DFT-r2SCAN predicts that Os as a dilute alloying solute in ordered TiGe0.5Si1.5 (Pmmn) has an Os solution enthalpy of 0.29 eV, an osmium solution energy E_sol at saturation of 1.63 eV and a misfit volume of Os of 2.5 Å^3.

DFT-r2SCAN predicts that Os as a dilute alloying solute in hafnium nitride (Hf6N) (P-31m) has an Os solution enthalpy of 1.12 eV, an osmium solution energy E_sol at saturation of 2.66 eV and a misfit volume of Os of -10.1 Å^3.

DFT-r2SCAN gives Os as a dilute alloying solute in molybdenum nitride (Mo4N3) (Imm2) an Os solution enthalpy of 1.62 eV, an osmium solution energy E_sol at saturation of 1.69 eV and a misfit volume of Os of -0.1 Å^3.